Computed values

compound  system  theory  remark  result
COOH* → CO₂* + H* on Rh(211) precovered with 5.6 CO/nm²  1.07 nm² cell  harmonic transition-state theory on RPBE//rev-vdW-DF2  the barrier may be too high, as the path starts above the reactants' lowest state  200 °C forward rate constant, log10(k/s⁻¹) 2.8; 300 °C forward rate constant, log10(k/s⁻¹) 4.6; 400 °C forward rate constant, log10(k/s⁻¹) 5.9; log₁₀(k_−1/s⁻¹), reverse step, per site with θ = 1 for each reacting adsorbate, T = 300 °C -1.4
Ir(CH₂CHCH₂)(CO)₃* → Ir(CO)₃* + CH₂CHCH₂* on Ir(111) with 3.1 CH₂CHCH₂/nm² preadsorbed  1.61 nm² cell  harmonic transition-state theory on RPBE//rev-vdW-DF2  a bond is so stretched that an adsorbate may be little more than its pieces; a ligand is bound by another atom than usual; the barrier may be far too high, as the path may not begin at the reactant's lowest pose; may be too fast, as any rise to the separated fragments isn't counted; the reactant is unbound in this method, so this means little  200 °C forward rate constant, log10(k/s⁻¹) 6.7; 300 °C forward rate constant, log10(k/s⁻¹) 7.9; 400 °C forward rate constant, log10(k/s⁻¹) 8.8
the reaction Al(C2H5)(hfac)* → Al(C2H5)* + hfac* on Al/Cu-terminated θ-CuAl2(101)  hfac: hexafluoroacetylacetonate  harmonic transition-state theory on RPBE//rev-vdW-DF2  the surface itself rearranges  200 °C forward rate constant, log10(k/s⁻¹) 0.5; 300 °C forward rate constant, log10(k/s⁻¹) 2.8; 400 °C forward rate constant, log10(k/s⁻¹) 4.4; log₁₀(k_−1/s⁻¹), reverse step, per site with θ = 1 for each reacting adsorbate, T = 300 °C 12.3
reaction Ru(EtCp)(dmpd)* → Ru(dmpd)* + (EtCp)* on Ru(0001) precovered with 7.5 CO per nm²  1.59 nm² cell, dmpd: 2,4-dimethylpentadienyl  harmonic transition-state theory on RPBE//rev-vdW-DF2  a lower path may have been missed; the saddle is mainly another motion than the bond's breaking; may be too fast, as any rise to the separated fragments isn't counted; the reactant is unbound in this method, so this means little  200 °C forward rate constant, log10(k/s⁻¹) 6.8; 300 °C forward rate constant, log10(k/s⁻¹) 7.9; 400 °C forward rate constant, log10(k/s⁻¹) 8.6
the reaction MoHCp(CO)* → MoH(Cp)* + CO* on Mo(110)  -  harmonic transition-state theory on RPBE//rev-vdW-DF2  only an estimate, as no saddle converged  200 °C forward rate constant, log10(k/s⁻¹) 3.6; 300 °C forward rate constant, log10(k/s⁻¹) 5.4; 400 °C forward rate constant, log10(k/s⁻¹) 6.6
the reaction AlH(CH3)2* → AlH(CH3)* + CH3* on Al-terminated RuAl(100) precovered with 1.9 tmm per nm²  1.07 nm² cell, tmm: trimethylenemethane  harmonic transition-state theory on rev-vdW-DF2  this method missed its lab check on clean surfaces' barriers  200 °C forward rate constant, log10(k/s⁻¹) 1.4; 300 °C forward rate constant, log10(k/s⁻¹) 3.4; 400 °C forward rate constant, log10(k/s⁻¹) 4.8; log₁₀(k_−1/s⁻¹), reverse step, per site with θ = 1 for each reacting adsorbate, T = 300 °C 6.5; log10 of the unblocked reaction probability per gas-surface encounter at 300 °C (no blocking by the layer) 0.0